Formula & Space group & System & Theory & Remark & Result \\
\hline
orthorhombic Ba6ScAl3O12 & No. 38 & - & DFT-PBEsol & - & formation energy per atom -2.92 eV per atom \\
hexagonal Ti3Ir2Zn3 & No. 189 & neutral Ir antisite on the Ti site (Ir(Ti)), 24-atom cell, from the pure elements & r2SCAN+SOC & doubtful: it includes the strain energy of another functional's geometry & formation energy E_f 1.06 eV \\
ScCo2ZnGe2 & P-3m1 & Al substituting for Co, 1 in 12 & r2SCAN+rVV10 & - & substitutional energy 0.88 eV \\
monoclinic LaTaN2O & No. 11 & (010) surface plane, 5.8 Å film & hybrid DFT (HSE06) & - & electron affinity χ 1.54 eV \\
monoclinic Zr3SSe3Te2 & No. 8 & - & rev-vdW-DF2 & - & volume per atom 26.5 A^3/atom \\
tetragonal Nb3Pd2 & No. 139 & neutral O in an interstitial position (O(i)), 25-atom cell & DFT (r2SCAN) & - & maximum atomic displacement in the host lattice 0.137 Å \\
Li2In2STe3 & C2 & Si substituting for In, 1 in 8 & DFT (r2SCAN) & - & cell parameter a 13.60 Å; b lattice parameter 6.354 Å; lattice parameter c 6.217 Å; average distance from the dopant site to its 4 nearest neighbors 2.566 Å; per-atom volume change ΔV/V0 -1.126 % \\
monoclinic Ir2CuZn3 & No. 10 & - & PET-OMAD-S (machine-learned potential) & - & volume per atom 13.1 A^3/atom \\